Simulation summary

polar orthorhombic (Pca21) ZrO$_{2}$ with Ca on 3.12% of the cation sites and compensating vacancies on 1.56% of the O sites, film constrained in plane to the (001) net of the polar phase, biaxially strained by +3%, own lowest-energy orientation, alloy modeled by one Zr$_{31}$CaO$_{63}$ SQS / PBEsol (remark: not checked against measurements) / shortest edge of the pseudocubic cell: 4.962 Å / middle edge of the pseudocubic cell: 5.206 Å / longest edge of the pseudocubic cell: 5.417 Å
reaction Al(N(CH3)2)(CH3)2* → Al(CH3)2* + N(CH3)2* on Mo(111) / optB88-vdW//rev-vdW-DF2 (remark: the same calculation in rev-vdW-DF2 missed its lab check; only an estimate, as no saddle converged) / activation barrier from the adsorbed reactant: 0.53 eV / energy of the transition state relative to the gas-phase reactant: -2.91 eV
β-brass (CuZn) (Pm-3m), (111) top surface, current along [10-1], single crystal with fully diffuse surfaces / r²SCAN + a Boltzmann size-effect model (remark: not checked against measurements; its bulk resistivity comes from a calculation that missed its lab check) / thin-film resistivity at 295 K (5 nm thick): 12.0 μΩ cm / thin-film resistivity at 295 K (10 nm thick): 7.98 μΩ cm / thin-film resistivity at 295 K (20 nm thick): 5.84 μΩ cm
reaction Pt(CH3)3Cp(g) + SiH4(g) → PtSi(s) + CpH(g) + 3/2 C2H4(g) + 3 H2(g) / optB88-vdW//rev-vdW-DF2 (remark: this method missed its lab check, putting depositions too far uphill) / electronic reaction energy: -1.21 eV / reaction free energy with each gas at 1 bar (200 °C): -3.54 eV / reaction free energy with each gas at 1 bar (300 °C): -3.95 eV / reaction free energy with each gas at 1 bar (400 °C): -4.37 eV